Simulation summary

formula & symmetry & functional & result \\
\hline
ScZrRuZn & F-43m & DFT-r2SCAN & scandium 3d density of states at the Fermi energy per eV per scandium atom 0.47; zirconium 4d density of states at the Fermi energy per eV per zirconium atom 0.96; ruthenium 4d density of states at the Fermi energy per eV per ruthenium atom 0.60; zinc 3d density of states at the Fermi energy per eV per zinc atom 0.020 \\
Ba$_{2}$GaPd$_{6}$Sn & C2/m, No. 12 & DFT-r2SCAN & barium 5d density of states at the Fermi energy per eV per barium atom 0.21; palladium 4d density of states at the Fermi energy per eV per palladium atom 0.18; gallium 4s density of states at the Fermi energy per eV per gallium atom 0.039; gallium 4p density of states at the Fermi energy per eV per gallium atom 0.45; tin 5s density of states at the Fermi energy per eV per tin atom 0.037; tin 5p density of states at the Fermi energy per eV per tin atom 0.68 \\
As$_{3}$Co$_{4}$S$_{5}$ & R3, No. 146 & DFT-r2SCAN & cobalt 3d density of states at the Fermi energy per eV per cobalt atom 0.50; arsenic 4s density of states at the Fermi energy per eV per arsenic atom 0.044; arsenic 4p density of states at the Fermi energy per eV per arsenic atom 0.080; sulfur 3p density of states at the Fermi energy per eV per sulfur atom 0.15 \\
Li3Pt2As & I41/amd & DFT-r2SCAN & platinum 5d density of states at the Fermi energy per eV per platinum atom 0.16; arsenic 4s density of states at the Fermi energy per eV per arsenic atom 0.020; arsenic 4p density of states at the Fermi energy per eV per arsenic atom 0.53 \\
CsH$_{2}$Te & Cmcm, No. 63 & r2SCAN+rVV10 & hydrogen 1s density of states at the Fermi energy per eV per hydrogen atom 0.006; tellurium 5s density of states at the Fermi energy per eV per tellurium atom 0.024; tellurium 5p density of states at the Fermi energy per eV per tellurium atom 0.29 \\
Bi$_{3}$Sb$_{2}$TeY$_{6}$ & C2/m, No. 12 & r2SCAN+rVV10 & tellurium 5p density of states at the Fermi energy per eV per tellurium atom 0.041 \\
CaCu$_{10}$Mg & Pmmm, No. 47 & DFT-r2SCAN & calcium 3d density of states at the Fermi energy per eV per calcium atom 0.31; copper 3d density of states at the Fermi energy per eV per copper atom 0.087 \\
GaTa$_{5}$ & Cmmm, No. 65 & DFT-r2SCAN & tantalum 5d density of states at the Fermi energy per eV per tantalum atom 0.90; gallium 4s density of states at the Fermi energy per eV per gallium atom 0.031; gallium 4p density of states at the Fermi energy per eV per gallium atom 0.33 \\
P$_{2}$Sc$_{3}$ & Pnma, No. 62 & DFT-r2SCAN & scandium 3d density of states at the Fermi energy per eV per scandium atom 0.74; phosphorus 3p density of states at the Fermi energy per eV per phosphorus atom 0.052 \\
CaPd3Pt2 & P6/mmm & DFT-r2SCAN & calcium 3d density of states at the Fermi energy per eV per calcium atom 0.12; palladium 4d density of states at the Fermi energy per eV per palladium atom 0.85; platinum 5d density of states at the Fermi energy per eV per platinum atom 0.70 \\
CrPt$_{2}$Si$_{3}$ & Pmc2$_{1}$, No. 26 & DFT-r2SCAN & chromium 3d density of states at the Fermi energy per eV per chromium atom 0.26; platinum 5d density of states at the Fermi energy per eV per platinum atom 0.064; silicon 3p density of states at the Fermi energy per eV per silicon atom 0.075 \\
AuGa$_{3}$Zr$_{2}$ & Cm, No. 8 & DFT-r2SCAN & zirconium 4d density of states at the Fermi energy per eV per zirconium atom 0.81; gold 5d density of states at the Fermi energy per eV per gold atom 0.11; gallium 4s density of states at the Fermi energy per eV per gallium atom 0.021; gallium 4p density of states at the Fermi energy per eV per gallium atom 0.15 \\
B$_{12}$CaLa & P4/mmm, No. 123 & DFT-r2SCAN & calcium 3d density of states at the Fermi energy per eV per calcium atom 0.10; lanthanum 5d density of states at the Fermi energy per eV per lanthanum atom 0.32; lanthanum 4f density of states at the Fermi energy per eV per lanthanum atom 0.099; boron 2p density of states at the Fermi energy per eV per boron atom 0.043 \\
Cu$_{7}$IrZn$_{4}$ & P-1, No. 2 & DFT-r2SCAN & iridium 5d density of states at the Fermi energy per eV per iridium atom 0.69; copper 3d density of states at the Fermi energy per eV per copper atom 0.096; zinc 3d density of states at the Fermi energy per eV per zinc atom 0.008 \\
Mg$_{4}$Pd$_{3}$Rh & R-3m, No. 166 & DFT-r2SCAN & rhodium 4d density of states at the Fermi energy per eV per rhodium atom 0.23; palladium 4d density of states at the Fermi energy per eV per palladium atom 0.10 \\
HfCo2RuB & P4/mmm & DFT-r2SCAN & hafnium 5d density of states at the Fermi energy per eV per hafnium atom 0.065; cobalt 3d density of states at the Fermi energy per eV per cobalt atom 0.61; ruthenium 4d density of states at the Fermi energy per eV per ruthenium atom 0.43; boron 2p density of states at the Fermi energy per eV per boron atom 0.039 \\
Ni3Cu4Ge2 & P-62m & DFT-r2SCAN & nickel 3d density of states at the Fermi energy per eV per nickel atom 0.51; copper 3d density of states at the Fermi energy per eV per copper atom 0.080; germanium 4s density of states at the Fermi energy per eV per germanium atom 0.068; germanium 4p density of states at the Fermi energy per eV per germanium atom 0.22 \\
IrNi$_{4}$Zr & F-43m, No. 216 & DFT-r2SCAN & zirconium 4d density of states at the Fermi energy per eV per zirconium atom 0.33; nickel 3d density of states at the Fermi energy per eV per nickel atom 0.63; iridium 5d density of states at the Fermi energy per eV per iridium atom 0.83 \\
rock-salt LaAs & Fm-3m & r2SCAN+rVV10 & lanthanum 5d density of states at the Fermi energy per eV per lanthanum atom 0.012; lanthanum 4f density of states at the Fermi energy per eV per lanthanum atom 0.005; arsenic 4s density of states at the Fermi energy per eV per arsenic atom 0.00; arsenic 4p density of states at the Fermi energy per eV per arsenic atom 0.022 \\
Mg3Ni4P4 & Immm & DFT-r2SCAN & nickel 3d density of states at the Fermi energy per eV per nickel atom 0.61; phosphorus 3p density of states at the Fermi energy per eV per phosphorus atom 0.36 \\
Ag$_{14}$SbZn & Amm2, No. 38 & DFT-r2SCAN & silver 4d density of states at the Fermi energy per eV per silver atom 0.035; zinc 3d density of states at the Fermi energy per eV per zinc atom 0.005; antimony 5s density of states at the Fermi energy per eV per antimony atom 0.052; antimony 5p density of states at the Fermi energy per eV per antimony atom 0.43 \\
Ca$_{2}$Cu$_{2}$Ni$_{15}$ & R-3m, No. 166 & DFT-r2SCAN & calcium 3d density of states at the Fermi energy per eV per calcium atom 0.12; nickel 3d density of states at the Fermi energy per eV per nickel atom 1.06; copper 3d density of states at the Fermi energy per eV per copper atom 0.18 \\
PdSc$_{4}$Te & Pnma, No. 62 & DFT-r2SCAN & scandium 3d density of states at the Fermi energy per eV per scandium atom 0.94; palladium 4d density of states at the Fermi energy per eV per palladium atom 0.14; tellurium 5s density of states at the Fermi energy per eV per tellurium atom 0.007; tellurium 5p density of states at the Fermi energy per eV per tellurium atom 0.039 \\
Ta2NbRu & Fm-3m & DFT-r2SCAN & tantalum 5d density of states at the Fermi energy per eV per tantalum atom 0.31; niobium 4d density of states at the Fermi energy per eV per niobium atom 0.86; ruthenium 4d density of states at the Fermi energy per eV per ruthenium atom 0.55 \\